First-principles data

r2SCAN-D4//ωB97X-D3(BJ) gives the product complex of the gas-phase ligand exchange Ru(acac)2(CO)2 + SiH(CH3)3 → RuH(acac)(CO)2 + Si(CH3)3(OC(CH3)(CHC(CH3)(O))) (singlet; acac: acetylacetonate) (remark: not checked against measurements) an enthalpy at 298 K with respect to the infinitely separated reactants of -24.6 kJ mol⁻¹. r2SCAN ΔSCF on r2SCAN+rVV10 geometries predicts that a surface W atom (bonded to O and 10 W, and to Cl of the adsorbate; 1.2 Å below the adsorbate-free surface's top heavy atom; one of 3 alike) beside reacted HfCl4 (split into Cl3Hf (on O and W) and Cl (on W)) on W(110)-(2×1) with 0.5 ML of O in threefold hollow sites (at a coverage of 0.88/nm²) (remark: its lab check passed, but had no case like this; other products may be lower) has a W 4f7/2 core-level binding energy relative to E$_{F}$ (calibrated against one experimental peak) of 31.61 eV, a W 4f7/2 binding energy shift relative to the substrate peak of 0.22 eV, an initial-state W 4f7/2 chemical shift referenced to the substrate signal of 0.39 eV and a final-state term of ΔE$_{B}$(W 4f7/2) relative to the substrate peak of -0.17 eV. PBEsol on HSE06 geometries predicts that an O vacancy (charge +2; 1.4 Å into the amorphous SiO2 from the interface; nearest its centre are Si at 2.2 Å, O at 2.3 Å and O at 2.3 Å) in a stack of SiO$_{2}$/GaN(1$\bar{1}$00) interface (remark: atoms' shifts narrowly missed their lab check; one small model of the interface) has a Si 2p ΔBE due to the defect (initial state, single atom, r = 2.2 Å from the defect centre) of 2.14 eV, a defect-induced ΔE$_{B}$(O 1s) (initial state, one atom 2.3 Å from the defect center, lower of 2 distinct values there) of 1.30 eV, an initial-state ΔBE(O 1s) due to the defect (single atom, higher ΔBE of 2 site types 2.3 Å from defect center) of 1.60 eV, a N 1s ΔBE due to the defect (initial state, single atom, r = 2.4 Å from the defect centre) of 1.43 eV, an O 1s ΔBE due to the defect (initial state, single atom, r = 2.5 Å from the defect centre) of 0.87 eV and a Si 2p ΔBE due to the defect (initial state, single atom, r = 2.7 Å from the defect centre) of 1.25 eV. r2SCAN+rVV10 predicts that a freestanding (011)-oriented HfO$_{2}$ thin film 8 cation layers thick, cut from the ferroelectric orthorhombic Pca2_1 phase (polar axis: c, adsorbate: O as peroxide, atoms added per face per cell: 1, cell area: 37 Å²) (remark: not checked against measurements; the bare film is only metastable; it may have no barrier to the lower form; only metastable) has an IP − IP_bare (each from the bulk valence band edge and averaged over both faces) of 0.23 eV. r2SCAN+rVV10 on rev-vdW-DF2 geometries gives an ordered monolayer of the phosphonic acid C4H11O3P (R-PO(OH)2 → RPO3H* + ½ H2, R = butyl) on bare WC(0001), ending in W (4.55 molecules/nm², 1 per cell) (remark: not checked against measurements) a per-molecule reaction energy ΔE$_{r}$ (from the uncoated surface and gaseous reactant, ΔE$_{r}$ < 0 favorable) of -3.25 eV and a work function of the unfunctionalized surface of 5.15 eV. DFT-r2SCAN gives an In atom (bonded to 4 O; 3.57 Å from the defect) at an O vacancy holding one H (charge +1; as H on metal; the missing O was bonded to 1 In, 1 Ga and 1 Zn; nearest metals Ga at 1.9 Å, Zn at 2.2 Å, Zn at 2.7 Å, In at 3.0 Å and Ga at 3.7 Å) in amorphous multicomponent oxide with In, Ga and Zn cations in a mole ratio of 2:1:2 (remark: such values missed their lab check, which had only other elements; a learned potential made the glass) a ¹¹⁵In quadrupole coupling C_Q (eQV_zz/h) of -201 MHz and a quadrupolar asymmetry parameter η$_{Q}$ of 0.89. PBEsol with a finer k-mesh on r2SCAN+rVV10 geometries gives a slab of Pca2_1 Hf$_{0.5}$Zr$_{0.5}$O$_{2}$(111) in contact on both sides with the (111) surface of short-circuited iridium electrodes (6 cation planes thick, ordered alloy, fcc Ir strained to fit the film, abrupt single-domain model, polarization counted from cubic fluorite, with 1/2 O added and 1/2 H added for each outermost cation at its top interface, polarized toward the top interface) (remark: the same calculation in HSE06 missed its lab check) an electron SBH at the interface on the tail side of the polarization vector of 1.93 eV, a conduction-band offset from the electrode Fermi level (P toward the interface) of 2.56 eV, a Schottky barrier for holes Φ$_{Bp}$ (P away from the contact) of 2.09 eV and a Φ$_{p}$ (P pointing toward the interface) of 1.47 eV. RPBE + harmonic transition-state theory on rescaled rev-vdW-DF2 geometries and vibrations predicts that F outdiffusion at Rh(211) (stepped surface) (F coverage 1.4 nm⁻², lowest-energy subsurface site (depth ≤ 2.15 Å) → lowest-energy adsorption site) (remark: not checked against measurements; a host atom moved far off its site; the saddle leads to a state with a displaced host atom; almost no barrier, so only a formal rate) has a lg(k/s⁻¹) at 200 °C of 12.7, a lg(k/s⁻¹) at 300 °C of 12.7 and a lg(k/s⁻¹) at 400 °C of 12.7. HSE06-D3(BJ)//r2SCAN+rVV10 gives the etch step (*N)3SiF + HCl(g) → (*N)2SiClF + *NH (HCl breaking the Si-N back bond) on amorphous Si$_{3}$N$_{4}$ substrate covered with NH$_{2}$ at 4.3 per nm² and NH at 4.3 per nm² (attack on the 1.74 Å bond of the Si with pre-reaction bonds to F (1.61 Å) and N (1.74, 1.74, 1.75 Å), in a cell of 1.16 nm²) (remark: r2SCAN+rVV10 missed its lab check on barriers; a higher saddle may lie on the way; its edge-sharing tetrahedra may be unusually reactive; one patch of a glass that a learned potential made; one site of one small amorphous model; the saddle covers only a later part of the step; the surface is metastable, as it has a lower form) an energy of the transition state with respect to the infinitely separated reactants of 1.25 eV. RPBE//rev-vdW-DF2 gives CH$_{2}$CCH(a) → CH$_{2}$C(a) + CH(a), RuAl(110), Al/Ru termination a barrier height from the adsorbed reactant to the transition state of 0.99 eV. r2SCAN ΔSCF on r2SCAN+rVV10 geometries gives a surface O atom (bonded to Ti, and to Ti of the adsorbate; 0.1 Å below the adsorbate-free surface's top heavy atom; one of 2 alike) beside the adsorbed product of the step (O)2Ti(OiPr)2* + H2O → (O)2Ti(OH)(OiPr)* + iPrOH (earlier: Ti(OiPr)4 binds at O-H and loses OiPr as iPrOH, then the grafted group loses OiPr as iPrOH to another O-H) on hydroxylated anatase TiO$_{2}$(001) surface (4.7 terminal OH/nm²) (at a coverage of 0.78/nm²) (remark: its lab check passed, but had no case like this; the real surface's full reconstruction is left out; the product may have lower forms) an O 1s binding energy (referenced to the vacuum level of the adsorbate-free surface, calibrated to one measured line) of 535.83 eV, an O 1s binding energy shift relative to the substrate peak of 0.18 eV, an initial-state O 1s chemical shift referenced to the substrate signal of -0.18 eV and a final-state term of ΔE$_{B}$(O 1s) relative to the substrate peak of 0.36 eV. DFT-HSE06 gives diffusion of the O vacancy along the Σ5 (310)[001] symmetric tilt grain boundary in rock-salt MgO (charge 0) (remark: the same calculation in r2SCAN missed its lab check; not relaxed in its magnetic state) a ΔE$_{m}$ ([001]) of 3.03 eV, a ΔE$_{m}$ ([1$\bar{3}$0]) of 3.44 eV, a lowest activation energy for migration along the boundary minus that in the bulk of -1.72 eV and a migration barrier in the easiest direction minus the bulk's, plus the segregation energy of -2.32 eV.